First-principles data

Crystal  Symmetry  System  Theory  Remark  Result
Cd4S2SeTe  Pm  -  PBE  -  ρ_calc 5.085 g/cm3; ⟨d_NN⟩ 2.621 Å; average distance between Se and its 4 nearest neighbours 2.674 Å; average distance between Te and its 4 nearest neighbours 2.810 Å
Ta2N  P-31m  neutral N vacancy (site 2 of 2), 27-atom cell, Ta-rich  PBE  -  ΔE_f 0.40 eV
Al3As3Ga2P2  Cm  -  PBE  -  bulk modulus K 71 GPa
AlO3Sc  R3c  -  PBE  doubtful  average electron effective mass 2.72 m_0
BaPSe3  P21/c  (010) surface, 12.2 Å film  PBE  -  work function Φ 4.30 eV
(111) α-Sn surface  Fd-3m  11.3 Å film, hydrogen-capped  r2SCAN+rVV10  -  ionisation energy 4.70 eV
Mo3N4V  P-3m1  neutral Mo vacancy (Vac_Mo) (site 1 of 2), 32-atom cell  PBEsol  -  average nearest-neighbor outward relaxation at the defect site 0.031 Å; maximum host-atom displacement Δr_max 0.167 Å
FeB-type TiSi  Pnma  (100) surface, 9.7 Å film  PBEsol  -  N(E) within ~0.2 eV of E_F 0.555 states/eV per atom